At the PBEsol level, tetragonal KRb2CsS2 (P-4m2) shows an ε∞ (isotropic average) of 3.354, a long-wavelength index of refraction (isotropic average) of 1.831 and a birefringence n∥ − n⊥ relative to the optic axis of 0.002.
At the r2SCAN level, Ta2Mo3 (R-3m) (on the lattice of V2Mo3) shows an average DOS within approximately ±0.2 eV of the Fermi level of 0.443 states/eV per atom.